DFT results

crystal  system  functional  remark  ¹⁷O quadrupolar coupling constant C_Q [MHz]
amorphous ternary oxide containing gallium and zinc in a mole ratio of 1 to 5  O atom (bonded to 1 Ga and 3 Zn at 1.88 to 2.07 Å), pristine structure from quench run 6  r2SCAN with semicore states  such values missed their lab check; a learned potential made the glass; the sign means little, as η is near 1  2.85